Q: What does DFT (LDA) give for manganese on the iron site (Mn_Fe) in δ-Al3FeSi2 in Pbcn (1 of 4 replaced)?
A: The density of states N(E) averaged over approximately EF ± 0.4 eV is 0.290 states/eV per atom.

Task: estimate the hybrid DFT (HSE06) result for a neutral nickel vacancy defect (Vac_Ni) (site 2 of 3) in ZnNi4Ca2P3 in P-4m2 (simulation box of 30 atoms).
Answer: density of states N(E) averaged over approximately EF ± 0.4 eV 0.338 states/eV per atom

Q: What does r2SCAN+rVV10 give for a neutral iron vacancy defect (Vac_Fe) in CoFeZr4 in I422 (simulation box of 24 atoms)?
A: The density of states N(E) averaged over approximately EF ± 0.4 eV is 1.062 states/eV per atom.

Task: estimate the DFT (PBEsol) result for a neutral carbon vacancy defect (Vac_C) (next to 4 Nb and 2 Ti) in Nb3Ti5C2N6 in Pm (simulation box of 32 atoms).
Answer: density of states N(E) averaged over approximately EF ± 0.4 eV 0.402 states/eV per atom

Task: estimate the r2SCAN+rVV10 result for nickel on the palladium site (Ni_Pd) (site 4 of 4) in In2Pd9Y in P4/mmm (1 of 18 replaced).
Answer: density of states N(E) averaged over approximately EF ± 0.4 eV 0.595 states/eV per atom, spin polarization near the Fermi level -12.38 %, net spin magnetic moment per cell 1.204 μ_B and largest local magnetic moment (spin contribution) 0.866 μ_B

Q: What does DFT (PBEsol) give for AuCu2In in I-4m2?
A: The density of states N(E) averaged over approximately EF ± 0.4 eV is 0.290 states/eV per atom.

Task: estimate the N12 result for zinc on the silver site (Zn_Ag) (site 1 of 2) in In6Ag6Ca in C2/m (1 of 12 replaced).
Answer: density of states N(E) averaged over approximately EF ± 0.4 eV 0.335 states/eV per atom

Q: What does r2SCAN+SOC give for AgPt2Mg4 in R-3m?
A: The density of states N(E) averaged over approximately EF ± 0.4 eV is 0.321 states/eV per atom.

Task: estimate the DFT (PBEsol) result for a neutral hydrogen interstitial defect (H_i) in TcSrO3 in Imma (simulation box of 30 atoms).
Answer: density of states N(E) averaged over approximately EF ± 0.4 eV 0.584 states/eV per atom

Task: estimate the hybrid DFT (HSE06) result for Co3Hf2Ge in P63/mmc.
Answer: density of states N(E) averaged over approximately EF ± 0.4 eV 0.496 states/eV per atom

Task: estimate the r2SCAN+SOC result for platinum on the rhodium site (Pt_Rh) (12-fold site) in Sn4Rh6La in P-6m2 (1 of 18 replaced).
Answer: density of states N(E) averaged over approximately EF ± 0.4 eV 0.454 states/eV per atom

Q: What does DFT (r2SCAN) give for a neutral iron vacancy defect (Vac_Fe) in Fe3UB2 in P6/mmm (simulation box of 36 atoms)?
A: The density of states N(E) averaged over approximately EF ± 0.4 eV is 0.638 states/eV per atom.

Q: What does hybrid DFT (HSE06) give for indium on the silver site (In_Ag) in gamma-CuTi-type AgTi (1 of 16 replaced)?
A: The density of states N(E) averaged over approximately EF ± 0.4 eV is 0.358 states/eV per atom.

Q: What does HSE06+D3(BJ) give for antimony on the tellurium site (Sb_Te) in HfSTe in P-3m1 (1 of 8 replaced)?
A: The density of states N(E) averaged over approximately EF ± 0.4 eV is 0.216 states/eV per atom.

Task: estimate the HSE12s result for F substituting for C in rock-salt HfC in Fm-3m (3.7% F).
Answer: density of states N(E) averaged over approximately EF ± 0.4 eV 0.121 states/eV per atom

Task: estimate the WC result for palladium on the iron site (Pd_Fe) in L12 AlFe3 (16.7% Pd doping).
Answer: density of states N(E) averaged over approximately EF ± 0.4 eV 0.701 states/eV per atom, spin polarization near the Fermi level -45.10 %, net spin magnetic moment per cell 11.74 μ_B and largest local magnetic moment (spin contribution) 2.455 μ_B